Computed values

compound & system & theory & remark & Bader charge on the attacked Al atom [e] & Bader charge of the leaving oxygen [e] & atoms-in-molecules (AIM) net charge of the molecule's nitrogen [e] & atoms-in-molecules (AIM) net charge of the transferred hydrogen [e] \\
\hline
amorphous Al2O3 & reaction Al-O + NH3 → Al-NH2 + H-O of one molecule with one Al-O bond, at one 1.88 Å bond picked for a low transition state, with the attacked Al bonded to 5 O, and the leaving O to 3 Al at angles of 94° and 131° to the bond, with the molecule beside it, before it reacts & r2SCAN+rVV10 & a learned potential made the glass; other bonds change too & 2.51 & -1.66 & -1.46 & 0.45 \\